Calculated properties

crystal & space group & system & functional & remark & result \\
\hline
clean Si(001)-(2×1) with one Sn atom in the nearest equivalent top-layer site not bonded to the reaction site & - & reaction PH3(g) → PH2* + H* (dissociative adsorption) at the two atoms of one dimer (bare Si and bare Si), cell cross-section 2.36 nm² parallel to the surface & transition-state theory on HSE06-D3(BJ)//r2SCAN+rVV10 & r2SCAN+rVV10 missed its lab check on barriers; the adsorbed state is at another site & log10 of the rate constant of crossing the barrier in s⁻¹ (from the adsorbed state, 400 °C) 6.0; log10 of the rate constant of crossing the barrier in s⁻¹ (from the adsorbed state, 600 °C) 7.5; log10 of the rate constant of crossing the barrier in s⁻¹ (from the adsorbed state, 800 °C) 8.5; log10 of the rate constant of crossing the barrier in s⁻¹ (from the adsorbed state, 1000 °C) 9.1 \\
amorphous SiO2 with 4.1 OH per nm² & - & reaction O-H* + Hf(OtBu)4 → O-Hf(OtBu)3* + tBuOH (Hf(OtBu)4 = tetrakis(tert-butoxo)hafnium) at a full inhibitor layer of bis(dimethylamino)dimethylsilane (bound by SiMe2(NMe2)2 + H* → SiC4H12N* + C2H7N; 2.1 per nm²), 1.45 nm² cell, gas at 10 Pa & transition-state theory on HSE06-D3(BJ)//r2SCAN+rVV10 & not checked against measurements; crowded by its periodic images; one patch of a glass that a learned potential made; the slab has a lower form; with estimated vibrations & Arrhenius activation energy of the reaction from the adsorbed state (250 °C) 1.82 eV; log10 of the rate constant of the reaction from the adsorbed state in s⁻¹ (250 °C) -6.7 \\
electron-impact dissociative attachment of CF$_2$Br$_2$ gas forming CFBr$_2$ and F⁻ & - & - & CCSD(T)//ωB97X-D3(BJ) & not checked against measurements & thermochemical threshold energy at 0 K 1.48 eV \\
wurtzite AlN co-doped with Ca (16.7% of cation sites) and Zr (16.7% of cation sites) & - & (0001) film, 0% biaxial strain, one Al$_{32}$Ca$_8$Zr$_8$N$_{48}$ SQS, single-domain & r2SCAN+rVV10 & this method missed its lab check & piezoelectric constant d33,f of a clamped film (along its normal) 8.17 pm/V \\
Mg_5/c-TaN(100) (clean surface, distorted cubic substrate) & - & most stable structure that is 3D or stands on the surface & PBEsol & a soft, vacancy-free slab, unlike the real crystal & shortest Mg-Mg distance within the cluster 3.02 Å; shortest distance to a surface N atom 2.17 Å; net Hirshfeld spin moment on the cluster 0.0 μB; adhesion energy against the free cluster frozen in this shape (positive if bound) 6.01 eV \\
gaseous LuOCl⁺ & - & doublet, cation of: chlorooxolutetium & ωB97X-D3(BJ) & - & zero-point energy 0.072 eV \\
bare monoclinic ZrO2(001) & - & etch step HF(g) → F (on 1 Zr) + H (on 1 O) (HF splitting its H-F bond, starting over Zr and O), 1.07 nm² cell & RPBE//r2SCAN+rVV10 & not checked against measurements; the surface is metastable, as it has a lower form & reaction energy (from the separated reactants to the product) -2.25 eV \\
As1 B1 & F$\bar{4}$3m, No. 216 & full 60° dislocation, Burgers vector 1/2⟨110⟩, line along ⟨110⟩, glide plane (111), core structure: glide set, with a 5/7 ring and a single period, dipole array with cores 17 Å apart & HSE06 on r2SCAN geometries & this method missed its lab check; the cell has little or no gap, so it may not be converged; bands overlap or are partly filled & highest filled level above the bulk valence band (over both cores, with a bulk gap of 1.84 eV) 0.77 eV; lowest empty level above the bulk valence band (over both cores, with a bulk gap of 1.84 eV) 0.77 eV \\
reaction Mo(Cp)* + H* → Mo* + CpH* on Mo(321) & - & - & RPBE//rev-vdW-DF2 & the saddle is only one stage's, and another may be higher; DFT didn't follow the whole path & activation barrier from the separately adsorbed reactants 1.34 eV \\
a-HfO$_2$ with an OH site density of 6.7 sites/nm² & - & reaction toluidine → toluidine* (which only swaps a proton with the surface; toluidine = p-toluidine), 1.19 nm² periodic slab, gas held at 10 Pa & transition-state theory on ωB97M-V//r2SCAN+rVV10 & r2SCAN+rVV10 missed its lab check on sticking probabilities; one patch of a glass that a learned potential made; other bonds change too; the step only swaps a proton, and leaves the molecule whole & log10 of the reverse rate constant in s⁻¹ (250 °C) 1.3 \\
isolated neutral Cr–Rb atom pair & - & head-on approach along the lowest potential curve found, at the stated c.m. energy & scalar-relativistic r2SCAN & not checked against measurements & distance of closest approach (at 1000 eV) 0.570 Å; distance of closest approach (at 3000 eV) 0.393 Å \\
Ba1 Si1 Zn1 & P6$_3$/mmc, No. 194 & r²SCAN geometry & r2SCAN & - & product ρλ of resistivity and mean free path (constant mean free path, along a) 44.7 ×10⁻¹⁶ Ω m²; product ρλ of resistivity and mean free path (constant mean free path, along c) 112 ×10⁻¹⁶ Ω m²; product ρλ of resistivity and mean free path (constant mean free path, from the conductivity's mean over directions) 55.9 ×10⁻¹⁶ Ω m² \\
adsorbed (CH3)3Ga on a bare GaN(10$\bar{1}$0) surface & - & coverage 1.01 per nm², reacted: split into GaCH3 (on Ga and N) and 2 × CH3 (on Ga), 2 Ga-C bonds opened & r2SCAN+rVV10 & not checked against measurements; other products may be lower & reactive adsorption energy from the gas (negative if exothermic) -2.71 eV \\
CH$_3$C(C)(CH$_3$)NH$_2$* dissociation to CH$_3$C(C)(CH$_2$)NH$_2$* + H* at the (0001) surface of cobalt & - & - & RPBE//rev-vdW-DF2 & not checked against measurements & reaction energy (each species adsorbed separately) 0.67 eV \\
Cu$_2$Cd Laves phase & P6$_3$/mmc, No. 194 & r²SCAN geometry & LAK & - & mean Fermi velocity 9.28 ×10⁵ m/s \\
amorphous oxide with a metal composition of In:Ga:Zn = 5:1:3 & - & In atom (bonded to 6 O; 3.90 Å from the defect) at interstitial H (charge +1; as a hydroxyl; nearest metals Zn at 2.4 Å, In at 2.7 Å, Ga at 2.8 Å, In at 2.8 Å and Zn at 3.0 Å) & LAK on r2SCAN geometries & such values missed their lab check, which had only other elements; a learned potential made the glass & quadrupole coupling C_Q of ¹¹⁵In -135 MHz \\
bare RuAl (110) substrate & - & C atom (in C6H18N3Sn; bonded to 3 H and N; C-N 1.44 Å; one of 5 alike) of reacted Sn(NMe2)4 (split into C6H18N3Sn (on Al and Ru) and C2H6N (on Al and Ru)), θ = 1.00 nm⁻² & r2SCAN+rVV10 & other products may be lower & shortest bond length C-H 1.10 Å; longest bond length C-H 1.11 Å; height above the adsorbate-free surface's top heavy atom 3.4 Å \\
CH$_3$NH$_2$ adsorbed on the Rh (111) facet & - & - & detailed balance with unit sticking on RPBE//rev-vdW-DF2 & the same calculation in rev-vdW-DF2 missed its lab check on binding energies & log10 of the desorption rate constant in s⁻¹ (200 °C) 11.2; log10 of the desorption rate constant in s⁻¹ (300 °C) 12.1; log10 of the desorption rate constant in s⁻¹ (400 °C) 12.7 \\
Hf1 O4 Zr1 & Cmmm, No. 65 & point defect C$_\text{O}$, site 4g, first coordination shell of 1 Hf and 2 Zr, d$_{avg}$ = 2.10 Å, growth conditions minimizing the formation energy, μ_C = 0 eV and μ_O = -4.62 eV with the elemental references set to zero & r2SCAN with HSE06 band edges & the host itself is unstable; the chemical potentials are unsure; not checked against measurements & formation energy with Fermi level at valence band top (charge +4) -6.34 eV; formation energy with Fermi level at valence band top (charge +3) -3.73 eV; formation energy with Fermi level at valence band top (charge +2) -0.80 eV; formation energy with Fermi level at valence band top (charge +1) 2.07 eV; formation energy with Fermi level at valence band top (charge 0) 4.53 eV; formation energy with Fermi level at valence band top (charge -1) 7.15 eV \\
gas-phase reaction AlMeCl2(thf) → AlMeCl2 + THF & - & thf: tetrahydrofuran & a collision-limit estimate on r2SCAN-D4//PBE0-D3(BJ) & not checked against measurements & log10 of an upper bound on the high-pressure rate constant in s⁻¹ (200 °C) 4.3; log10 of an upper bound on the high-pressure rate constant in s⁻¹ (300 °C) 6.8; log10 of an upper bound on the high-pressure rate constant in s⁻¹ (400 °C) 8.5 \\
In-Zn-O in the amorphous phase (In:Zn at. ratio 1:5) & - & Zn atom (bonded to 4 O; 2.25 Å from the defect) at an O vacancy (charge +2; the missing O was bonded to 4 Zn; nearest metals Zn at 1.9 Å, Zn at 2.3 Å, Zn at 2.3 Å, Zn at 2.6 Å and Zn at 3.1 Å) & r2SCAN & such values missed their lab check; a learned potential made the glass & quadrupole coupling C_Q of ⁶⁷Zn 29.4 MHz; field-gradient asymmetry η 0.27 \\
second transition state in the aqueous cleavage of the Si-O bond of SiF3-OGe(OH)3 (a cluster model of SiGe's oxide) by acid hydrolysis with H3O⁺ & - & 3 further explicit waters, etchant at 1 mol/L, associative path; at this point: H transfer & ωB97M-V/SMD//B3LYP-D4 & - & Si-O Wiberg bond order (bond to the leaving group) 0.71; intrinsic atomic orbital charge on the central Si 2.03 e; intrinsic atomic orbital charge on the leaving O -0.97 e \\
a 6-atom Ir cluster on TiN(111), with a full layer of NH in the places of the next N & - & lowest form found, unreacted with the surface & PBEsol & the same calculation in r2SCAN+rVV10 missed its lab check; a larger cell may hold a lower, longer shape; rests on an intact structure that is metastable against reacting with the surface; an idealized termination & binding energy per atom against isolated adatoms (positive if bound) 1.00 eV; energy to detach one atom as an isolated adatom 2.27 eV; energy to split into adsorbed clusters of 4 and 2 atoms 3.47 eV; energy to split into adsorbed clusters of 3 and 3 atoms 3.80 eV \\
Mg-doped wurtzite ZnO with Mg on 16.7% of cation sites & - & (0001) thin film, in-plane biaxial strain 0%, one Zn$_{40}$Mg$_8$O$_{48}$ quasirandom supercell, homogeneous ferroelectric switching along the path through the planar h-BN-like configuration & PBEsol & - & spontaneous polarization (half the charge switched along c) 84.2 μC/cm² \\